Simulation summary

At the DFT-HSE06 level, LiBS2 (lithium metathioborate) [I-42d, tetragonal] shows a total magnetic moment per atom of 0.00 Bohr magnetons per atom.
At the DFT-r2SCAN level, intermetallic CeNi4In [F-43m, cubic] (remark: the magnetic order is undecided) shows a total magnetic moment per atom of 0.06 Bohr magnetons per atom.
At the DFT-r2SCAN level, BiSc4Te3 [P63/mmc] shows a total magnetic moment per atom of 0.00 Bohr magnetons per atom.
At the r²SCAN+rVV10 level, intermetallic Ba3Bi4 [Cmcm, orthorhombic] shows a total magnetic moment per atom of 0.00 Bohr magnetons per atom.
According to DFT-r2SCAN, intermetallic Ni4ZnGa3 [R3, rhombohedral] has a total magnetic moment per atom of 0.00 Bohr magnetons per atom.
According to DFT-r2SCAN, intermetallic CaZnGa6 [P4/mmm, tetragonal] has a total magnetic moment per atom of 0.00 Bohr magnetons per atom.
At the r²SCAN+rVV10 level, the strontium tantalum oxide Sr2Ta5O9 [P4/mmm, tetragonal] shows a total magnetic moment per atom of 0.00 Bohr magnetons per atom.
At the DFT-r2SCAN level, Ti2PbC MAX phase shows a total magnetic moment per atom of 0.00 Bohr magnetons per atom.